Simulation summary

crystal	space group	system	theory	result
Si5CGe4	I-4m2	+1.2% shear strain between [110] and [001]	DFT (r2SCAN)	D(E) averaged from about 0.2 eV below to about 0.2 eV above EF 0.028 states/eV per atom; total energy per atom referenced to zero strain 0.701 meV per atom; shear stress 1.001 GPa
SrPd2Ga3	No. 191	-	vdW-DF3-opt1	D(E) averaged from about 0.2 eV below to about 0.2 eV above EF 0.554 states/eV per atom
Ta2WSi2	No. 127	-	DFT (PBEsol)	D(E) averaged from about 0.2 eV below to about 0.2 eV above EF 0.531 states/eV per atom; G_VRH 132.3 GPa; modulus of elasticity (Hill average) 335.0 GPa; second-order elastic constant C11 424.2 GPa; second-order elastic constant C12 157.2 GPa; second-order elastic constant C13 173.0 GPa
L11 PdPt	No. 166	-	DFT (LDA)	D(E) averaged from about 0.2 eV below to about 0.2 eV above EF 1.940 states/eV per atom; ⟨vF⟩ 3.362 10⁵ m/s; direction-averaged ωp 7.551 eV; in-plane Drude plasma frequency 7.796 eV; c-axis unscreened plasma energy 7.037 eV; directionally averaged resistivity–mean free path product 4.353 10⁻¹⁶ Ω m²
CdPtSn2O6	No. 65	+1.5% [001] uniaxial strain	TM	D(E) averaged from about 0.2 eV below to about 0.2 eV above EF 0.076 states/eV per atom; total energy per atom referenced to zero strain 1.679 meV per atom; uniaxial tensile stress (negative in compression) 3.132 GPa
NbRhCo4	No. 216	-	DFT (LDA)	D(E) averaged from about 0.2 eV below to about 0.2 eV above EF 1.734 states/eV per atom; electron spin polarization in an energy window around EF -58.30 %; maximum local spin moment 1.263 μB
Pt3TeS5	No. 8	+3% axial strain along [010] at fixed cross-section	rVV10	D(E) averaged from about 0.2 eV below to about 0.2 eV above EF 0.134 states/eV per atom; total energy per atom referenced to zero strain 9.556 meV per atom; uniaxial tensile stress (negative in compression) 4.824 GPa
Ca2Pd2Cu	Immm	-	optB88-vdW	D(E) averaged from about 0.2 eV below to about 0.2 eV above EF 0.339 states/eV per atom